Computed values

DFT-LDA predicts that Ta3Mo in P4/mmm (-2.25% biaxial strain in the (001) plane, other dimensions held) has a lowest zone-centre optic mode frequency (negative when imaginary) of 137.1 1/cm.